Simulation summary

At the r2SCAN + Landauer transport level, Si-terminated fluorite NiSi2(111) joined to a like-terminated fluorite NiSi2(111) slab through 8 × 10¹⁴ atoms cm⁻² of carbon (listed from the bottom up, close-packed rows parallel, the two leads aligned) (remark: this method missed its lab check on sharp joins of pure metals; an idealized interface; a lower structure may exist) shows an areal resistance of 3.18 fΩ m², a mean electron reflection probability of 64.5 % and an areal Landauer conductance of 0.2027 ×10¹⁵ S/m².

According to PBEsol + Landauer transport, the Σ29 (730)[001] symmetric tilt grain boundary in bcc Mo (remark: the same calculation in r2SCAN missed its lab check) has an areal resistance of 1.06 fΩ m², a mean electron reflection probability of 57.3 % and an areal Landauer conductance of 0.5379 ×10¹⁵ S/m².

According to r2SCAN + Landauer transport, the Mo-terminated A15 Mo3Al(001) / 2.7 O atoms per nm² / AlMo2-terminated A15 Mo3Al(001) junction (listed from the bottom up, close-packed rows parallel) (remark: this method missed its lab check on sharp joins of pure metals; an idealized interface; it has moments that may be an artifact) has an areal resistance of 1.30 fΩ m², a mean electron reflection probability of 42.3 % and an areal Landauer conductance of 0.3251 ×10¹⁵ S/m².

According to PBEsol + Landauer transport, the a fault with a vector of about [0 -0.5 0.33], which began as the Mo-rich antiphase boundary on (0 0 1) with displacement vector 1/3[0 0 1] in C11b MoSi2 (remark: the same calculation in r2SCAN missed its lab check on pure metals' clean boundaries; it slid to another displacement vector as it relaxed; sensitive to the cell, as the crystal has few channels) has an areal resistance of 18.5 fΩ m², a mean electron reflection probability of 72.0 % and an areal Landauer conductance of 0.03897 ×10¹⁵ S/m².